Calculated properties

crystal	functional	nearest-neighbour C_ads–W_surf distance [Å]	nearest-neighbour H_ads–W_surf distance [Å]	nearest-neighbour O_ads–W_surf distance [Å]	adsorbate C–C bond length [Å]	carbon–oxygen bond length in the adsorbate [Å]
CH3CH(CH2)OH on the (110) surface of tungsten	rev-vdW-DF2	2.34	2.15	2.21	1.52	1.48